Simulation summary

With transition-state theory on r2SCAN+rVV10, we obtain for bis(cyclopentadienyl)ruthenium adsorbed on a full inhibitor layer of acetic acid (bound by AcOH + OH* → C2H3O2* + H2O; 3.4 per nm²) on a-SiO2 (4.1 OH/nm²) (1.45 nm² supercell) (remark: not checked against measurements; one patch of a glass that a learned potential made; the slab has a lower form; with estimated vibrations) an Arrhenius E_des for intact molecular desorption at 250 °C of 0.57 eV, a log10 of the pre-exponential for desorption of the adsorbed molecule without reaction, in s⁻¹, at 250 °C of 16.3, a log10[k_des,mol (s⁻¹)] at 150 °C of 9.5, a log10[k_des,mol (s⁻¹)] at 250 °C of 10.8 and a log10[k_des,mol (s⁻¹)] at 350 °C of 11.7. With transition-state theory on rev-vdW-DF2//r2SCAN+rVV10, we obtain for MoO2Br2 adsorbed on β-Si3N4(0001) surface terminated with 6.0 OH nm⁻² and 6.0 NH nm⁻² (1.50 nm² supercell) (remark: not checked against measurements; the slab has a lower form) an Arrhenius E_des for intact molecular desorption at 250 °C of 0.56 eV, a log10[k_des,mol (s⁻¹)] at 150 °C of 11.3 and a log10[k_des,mol (s⁻¹)] at 250 °C of 12.6. Calculations on HfCl4 adsorbed on a full inhibitor layer of N,N-dimethylaniline (bound by PhNMe2 → C8H10N* + ½ H2; 2.0 per nm²) on bare W(110) (1.48 nm² cell) with transition-state theory on rev-vdW-DF2//r2SCAN+rVV10 (remark: not checked against measurements; with estimated vibrations) yield an Arrhenius E_des for intact molecular desorption at 250 °C of 0.80 eV, a log10[k_des,mol (s⁻¹)] at 150 °C of 8.8, a log10[k_des,mol (s⁻¹)] at 250 °C of 10.6 and a log10[k_des,mol (s⁻¹)] at 350 °C of 11.9. With transition-state theory on optB88-vdW//r2SCAN+rVV10, we obtain for MoO2Cl2 adsorbed on a full inhibitor layer of butylphosphonic acid (bound by BuPO3H2 → PC4H10O3* + ½ H2; 5.7 per nm²), less one molecule per cell, on Ru(0001) (clean surface) (1.57 nm² supercell) (remark: not checked against measurements; the reference layer relaxed to a lower form; with estimated vibrations) an Arrhenius E_des for intact molecular desorption at 400 °C of 1.98 eV, a log10[k_des,mol (s⁻¹)] at 250 °C of -1.7, a log10[k_des,mol (s⁻¹)] at 400 °C of 2.6 and a log10[k_des,mol (s⁻¹)] at 550 °C of 5.3. Calculations on aniline adsorbed on adsorbate-free amorphous Al2O3 (1.11 nm² supercell) with transition-state theory on r2SCAN+rVV10 (remark: one patch of a glass that a learned potential made) yield an Arrhenius E_des for intact molecular desorption at 250 °C of 1.66 eV, a log10 of the pre-exponential for desorption of the adsorbed molecule without reaction, in s⁻¹, at 250 °C of 18.0, a log10[k_des,mol (s⁻¹)] at 150 °C of -1.8, a log10[k_des,mol (s⁻¹)] at 250 °C of 2.0, a log10[k_des,mol (s⁻¹)] at 350 °C of 4.6 and a log10[k_des,mol (s⁻¹)] at 450 °C of 6.4. With transition-state theory on rev-vdW-DF2//r2SCAN+rVV10, we obtain for (tert-butyl)(dimethylamino)dimethylsilane adsorbed on a-HfO2 (6.7 OH/nm²) (1.19 nm² supercell) (remark: not checked against measurements; one patch of a glass that a learned potential made) an Arrhenius E_des for intact molecular desorption at 250 °C of 0.86 eV, a log10[k_des,mol (s⁻¹)] at 150 °C of 9.0, a log10[k_des,mol (s⁻¹)] at 250 °C of 11.0 and a log10[k_des,mol (s⁻¹)] at 350 °C of 12.3.